## cubic NiO
PBE results
remark: not the ground state; doubtful
N(E) within ~0.2 eV of E$_F$: 0.757 states/eV per atom
mean carrier speed at the Fermi energy: 3.330 10⁵ m/s
spin polarization around the Fermi energy: -9.71 %
highest spin magnetic moment among all atomic sites: 1.218 Bohr magnetons
experiment: ordered moment 1.9 μB (for Ni)

## monoclinic CoGe
BLYP results
N(E) within ~0.2 eV of E$_F$: 0.558 states/eV per atom

## MnBi (P63/mmc), (10-10) surface, 3.7 Å film
PBE results
N(E) within ~0.2 eV of E$_F$: 0.492 states/eV per atom
spin polarization around the Fermi energy: -45.66 %
highest spin magnetic moment among all atomic sites: 3.618 Bohr magnetons

## (0 0 1) ordered W$_{0.6}$Mo$_{0.4}$ surface (C2/m), t$_{film}$ = 14.9 Å
PBEsol results
N(E) within ~0.2 eV of E$_F$: 0.687 states/eV per atom

## Zr2CO (P4/mmm)
PBEsol results
N(E) within ~0.2 eV of E$_F$: 0.358 states/eV per atom
mean carrier speed at the Fermi energy: 7.505 10⁵ m/s

## Co-Ni-Cu compound CoNiCu (Imm2), (1 0 0) surface, t$_{film}$ = 6.2 Å
optB88-vdW results
N(E) within ~0.2 eV of E$_F$: 1.325 states/eV per atom
spin polarization around the Fermi energy: -75.73 %
highest spin magnetic moment among all atomic sites: 1.808 Bohr magnetons

## hafnium tungsten oxide (HfWO$_4$) (Pmmm), (0 1 0) surface, t$_{film}$ = 3.4 Å
PBEsol results
N(E) within ~0.2 eV of E$_F$: 0.495 states/eV per atom

## nickel telluride (NiTe$_2$), (10-10) thin film, t ≈ 10 Å, outermost Te atoms replaced with P
PBEsol results
N(E) within ~0.2 eV of E$_F$: 0.496 states/eV per atom